Simulation summary

Within r2SCAN, the (001) face of ReSTe (F-43m) (15.0 Å thick layer) is found to have a work function φ of 4.79 eV.
Within PBE, the (001) face of Fe (Fm-3m) (8.5 Å thick layer) (remark: doubtful) is found to have a work function φ of 4.89 eV. Experimentally, Fe (bcc, Im-3m) has a work function of 4.68 eV (single crystal, (001) face).